Computed values

Calculations on interstitial Zn in bixbyite In2O3 in Ia-3 (charge +2) with hybrid DFT (HSE06) yield a Zn–In distance (2nd to 4th nearest In atoms) of 2.66 Å and a radial force constant kr between Zn and each of the 2nd to 4th closest neighbouring In atoms of 5.5 eV/Å².